Simulation summary

We ran DFT-r2SCAN on GaPaCl₆ in R3, no. 146 and found that its theoretical density is 3.11 g/cm^3 and its cohesive energy is 3.93 eV/atom. We ran DFT-r2SCAN on K₂O₂ in Cmce, no. 64 and found that its net magnetization is 0.0 μB per atom. We ran DFT-HSE06 on CsClO4·H2O in C2 and found that its calculated Eg (direct) is 7.72 eV. When NaBaAs in P6₃/mmc, no. 194 is calculated with r2SCAN+rVV10, the theoretical density is 4.38 g/cm^3, the energy above the convex hull of competing phases is 50 meV atom⁻¹ and the cohesive energy is 3.17 eV/atom. We ran DFT-r2SCAN on Ni₆Ge₂P in P6̄, no. 174 and found that its net magnetization is 0.0 μB per atom. We ran the learned potential PET-OMATPES, at its own relaxed structure and not DFT's on CsV₃Bi₄Te in P6/mmm, no. 191 and found that its volume from machine-learning force field relaxation without DFT refinement is 30.63 Å^3/atom, its MLIP formation energy of the MLIP-relaxed structure is -0.227 eV/atom and its energy above the convex hull after relaxation with a machine-learned potential alone is 46 meV atom⁻¹. When BiBe2F7 in C2/m is calculated with DFT-r2SCAN, the theoretical density is 4.01 g/cm^3 and the cohesive energy is 4.69 eV/atom. When Cs2Zn3S4 in Ibam is calculated with DFT-HSE06, the calculated band gap Eg is 3.9 eV. When ordered Cs₀.₅Li₁.₅Te in P3̄m1, no. 164 is calculated with DFT-HSE06, the calculated band gap Eg is 3.2 eV. We ran DFT-r2SCAN on Sr₂IrNbO₆ in R32, no. 155 and found that its theoretical density is 7.27 g/cm^3 and its cohesive energy is 6.00 eV/atom. When SrP₂O₃N₂ in Pmn2₁, no. 31 is calculated with DFT-PBE, the calculated band gap Eg is 4.5 eV. We ran DFT-PBE on BiCd₄O(BO₃)₃ in Cm, no. 8 and found that its net magnetization is 0.0 μB per atom. When BeV₄O₅ in Cm, no. 8 is calculated with DFT-r2SCAN, the net magnetization is 0.0 μB per atom. We ran DFT-r2SCAN on Li₂Fe₃O₅ in P1̄, no. 2 and found that its ΔEf is -1.8 eV/atom. When CuFeCr₄Se₈ in F4̄3m, no. 216 is calculated with DFT-r2SCAN, the calculated Eg (direct) is 0.64 eV. When cubic double perovskite Sr₂FeMoO₆ is calculated with DFT-PBE, the theoretical density is 5.57 g/cm^3, the energy above the convex hull of competing phases is 60 meV atom⁻¹, the cohesive energy is 5.61 eV/atom and the D(EF) is 0.17 per eV per atom. Measurements on Sr2FeMoO6 (double perovskite, P4/mmm) find a density of 5714 kg/m³. We ran DFT-r2SCAN on SrIr₂In₃ in P6/mmm, no. 191 and found that its ΔEf is -0.3 eV/atom. When LiAlSiI₆Br₂ in P2₁3, no. 198 is calculated with DFT-HSE06, the calculated Eg (direct) is 3.94 eV. We ran DFT-HSE06 on Ag₂SnTe₂ in P2/c, no. 13 and found that its calculated band gap Eg is 0.6 eV. We ran DFT-PBE on PrRe₂B₆ in Immm, no. 71 (remark: 4f moments left out) and found that its net magnetization is 0.0 μB per atom. We ran DFT-HSE06 on SrReO₃ in Pm3̄m, no. 221 and found that its calculated band gap Eg is 2.4 eV. When Rb₂HgCrF₄ in I4/mmm, no. 139 is calculated with r2SCAN+U, the maximum local magnetic moment is 2.90 μ_B, the magnetisation μ0M is 0.00 T and the energy by which FM order is favored over the best competing order is -43 meV per magnetic atom. When RbSrFe₄As₄ in P4/mmm, no. 123 is calculated with DFT-r2SCAN, the cell volume per atom is 21 Å^3/atom. When NaSnN in P6₃mc, no. 186 is calculated with DFT-r2SCAN, the theoretical density is 4.95 g/cm^3 and the cohesive energy is 3.22 eV/atom.